diffusion of Zr along the Σ11 (113)[1-10] symmetric tilt GB in fcc Al by RPBE (remark: the same calculation in r2SCAN missed its lab check) → migration barrier of the pair of substitutional Zr and a vacancy on Al sites (along [1-10]) 0.82 eV, migration barrier of the pair of substitutional Zr and a vacancy on Al sites (along [33-2]) 1.32 eV